Calculated properties

[TPSS] rock-salt zinc(II) oxide (Fm-3m), under uniaxial strain of -1% in the [001] direction: E_strained − E_unstrained = 0.784 meV/atom, σ_uniaxial (tensile > 0) = -1.713 GPa